First-principles data

## Ca3NF3 [P21/m]
DFT (PBEsol) results
min. optical phonon freq. at Γ (imag. as negative): 77.29 cm-1
orientationally averaged electronic relative permittivity εr,∞: 3.307
static refractive index n(0) averaged over directions: 1.819

## Sr5TeSe4 [I4/mmm], at 1 GPa
r2SCAN meta-GGA results
min. optical phonon freq. at Γ (imag. as negative): 39.02 cm-1